Calculated properties

[RPBE] Al3Sc (L12, Cu3Au structure type), Σ5 (210)[001] symmetric tilt GB, Ag on Sc site, Γ = 1/1.12 atoms/nm² (remark: not checked against measurements; the solute relaxes over 1 Å off that site): energy change on moving the solute from a substitutional site in bulk Al3Sc to the most stable segregation site = -0.90 eV